Simulation summary

r²SCAN predicts that a 2D sheet of MgSn₂GeO₄ (remark: doubtful: the cell and its end members may not have kept one structure) has a ΔE_mix vs. isostructural 2D MgSn₃O₄ and 2D MgGe₃O₄ of 7.550 meV per atom.